DFT results

- orthorhombic CrOCl in Pmmn: r²SCAN+U+rVV10 formation energy -1.94 eV per atom; vs experimental value: formation enthalpy = -566.47 kJ/mol, or -1.957 eV/atom (298 K)
- Zr2Os3Ir in R-3m: DFT (r2SCAN) formation energy -0.47 eV per atom